Calculated properties

formula, symmetry, system, functional, result
Y₉In₃O₂, No. 164, [112̄0]–[11̄00] shear strain: +5.4%, MACE-MPA-0 (machine-learned potential), ΔE vs. the undeformed cell 8.670 meV per atom; shear stress component 2.104 GPa
α-Li₃N, -, "biaxial ε_∥ = +1%, (0001) plane", r2SCAN+D4, ΔE vs. the undeformed cell 1.100 meV per atom; direction-averaged in-plane stress σ_ip (positive for tension) 1.583 GPa